DFT results

monoclinic Pd8TiV3 (C2/m) by HISS => density of states N(E) averaged over approximately E_F ± 0.4 eV 0.556 states/eV per atom
LiVSi2O6 (C2/c), (001) surface, 4.9 Å film by r2SCAN => maximum spin magnetic moment on a single atom 1.601 Bohr magnetons
orthorhombic CuSc2Se (Cmcm) by PBEsol (remark: without LO-TO splitting) => highest Γ-point phonon frequency 266 cm-1
K2CdSiTe4 (I-42m) by HSE06 => ΔE_f -0.7 eV atom⁻¹